{"compound": "PbSi2CGe2", "space_group": "Imm2, #44", "method": "DFT-LDA", "θ_D^el [K]": 400.6}